{"formula": "Cs2SnCl2At2", "sg": "I4/mmm, #139", "case": "at a pressure of 1 GPa", "xc": "HSE12", "electron effective mass [m_e]": 0.27}
{"formula": "SrIn2SnO6", "sg": "R-3, #148", "xc": "LDA", "electron effective mass [m_e]": 0.31}
{"formula": "Zn6SSe2Te3", "sg": "Pm, #6", "case": "+1.5% biaxial strain parallel to (001)", "xc": "PBEsol", "electron effective mass [m_e]": 0.09}
{"formula": "Mg2CdSn3O6", "sg": "Cm, #8", "case": "under +4.5% shear between [100] and [010]", "xc": "rev-vdW-DF2", "electron effective mass [m_e]": 0.30}
{"formula": "HgAl2Po4", "sg": "I-4, #82", "xc": "PBEsol", "remark": "doubtful: the gap is so narrow that the bands may be inverted", "electron effective mass [m_e]": 0.02}
{"formula": "Mg4HfSiO8", "sg": "P3m1", "xc": "r²SCAN", "electron effective mass [m_e]": 0.44}
{"formula": "argyrodite Li6PO5Cl", "xc": "rSCAN", "electron effective mass [m_e]": 0.58}
{"formula": "NaCuC2", "sg": "P4/mmm, #123", "xc": "MGGAC", "electron effective mass [m_e]": 0.36}
{"formula": "Cs2InCl5", "sg": "P4/mmm", "xc": "HSE06", "electron effective mass [m_e]": 0.62}
{"formula": "FeGa3", "sg": "P42/mnm, #136", "case": "under +2.25% shear between [100] and [001]", "xc": "GLLB-SC", "electron effective mass [m_e]": 1.12}
{"formula": "TlGeBiI6", "sg": "P312", "xc": "PBEsol", "electron effective mass [m_e]": 0.36}
{"formula": "CaH2F4", "sg": "Fddd", "xc": "r²SCAN", "electron effective mass [m_e]": 0.58}
{"formula": "hexagonal Gd2O3", "sg": "P-3m1, #164", "case": "+1.6% biaxial strain parallel to (11-20)", "xc": "PBEsol", "remark": "doubtful", "electron effective mass [m_e]": 3.01}
{"formula": "C26H10F4S4", "sg": "P21/c, #14", "case": "at a pressure of 1 GPa", "xc": "HSE06+D3(BJ)", "electron effective mass [m_e]": 8.98}
{"formula": "NiAs-type MgTe", "case": "+1.5% biaxial strain parallel to (0001)", "xc": "LDA (VWN)", "electron effective mass [m_e]": 0.28}
{"formula": "Ga5Al3Te3Se5", "sg": "P3m1, #156", "xc": "MVS", "electron effective mass [m_e]": 0.63}